At the r2SCAN level, diffusion of the Si vacancy along the coincidence interface of tetragonal WSi2(110) with Ta-terminated WC-type TaN(0001) (near-coincidence 4:9 cell, rotated through 0.2°, TaN layer under 3.1% and 2.3% in-plane strain) (remark: this method missed its lab check; an idealized interface) shows a segregation energy from the same defect in bulk WSi2 (negative if bound) of -0.93 eV.